Computed values

When TaNbMo (bcc, Im-3m) is measured, the bulk modulus is 174 GPa (polycrystal, as laser-clad deposit, some gas porosity). Calculations on TaNbMo [P3m1, #156] with MACE-MPA-0 (machine-learned potential) yield an incompressibility of 233 GPa.

Calculations on GaAl2Sb3 [P3m1, #156] with SevenNet-0 (machine-learned potential) yield an incompressibility of 47 GPa.

With MACE-MPA-0 (machine-learned potential), we obtain for Hf3Cr2Al3 [P63/mcm, #193] an incompressibility of 122 GPa.

With DFT (PBEsol), we obtain for zinc-blende SiSn an incompressibility of 61 GPa.

As measured, Co (Fm-3m) has a bulk modulus of 187 GPa (fcc). With DFT (PBEsol), we obtain for β-Co an incompressibility of 241 GPa.

When CuI (F-43m) is measured, the bulk modulus is 35.5 GPa. Calculations on wurtzite CuI with DFT (PBE) yield an incompressibility of 39 GPa.

Calculations on Al3As2Sb [P3m1] with PET-MAD-S 1.6 (machine-learned potential) yield an incompressibility of 61 GPa.

Experimentally, GaAs (phase not stated) has a bulk modulus of 76.7 GPa (78 K, adiabatic). With r2SCAN meta-GGA, we obtain for wurtzite GaAs an incompressibility of 73 GPa.

Calculations on Si7C [P-43m] with SevenNet-l3i5 (machine-learned potential) yield an incompressibility of 106 GPa.

Calculations on LiMgPtSn [F-43m, #216] with DFT-LDA yield an incompressibility of 104 GPa.

In experiments on InP (cubic, F-43m), the bulk modulus is 71 GPa. With r2SCAN meta-GGA, we obtain for wurtzite InP [P63mc] an incompressibility of 68 GPa.

Calculations on La2CoO4 [I4/mmm, #139] with PET-OMat-S (machine-learned potential) yield an incompressibility of 102 GPa.